First-principles data

Calculations on Be on Si's site next to Sc on Si's site in 4H-SiC (space group P63mc) (4H polytype, charge -2, spin 1/2, on the hexagonal site of Si and the quasi-cubic site of Si, about Cs symmetry) with HSE06 yield a spin population summed over all Be atoms of 0.01 electrons, a spin population summed over all C atoms of 0.85 electrons, a spin population summed over all Sc atoms of 0.10 electrons and a spin population summed over all Si atoms of 0.04 electrons.